Simulation summary

The (100) surface of Hf4PdCd [C2/m] (5.9 Å film) was studied in r²SCAN (remark: doubtful: it includes the strain energy of another functional's geometry), where its surface energy σ equals 2.87 J/m².
Within PBE+rVV10L, the (0 0 1) facet of zinc antimonide ZnSb₂ [Pa3̄] (16.4 Å thick film) is found to have a work function Φ of 4.64 eV.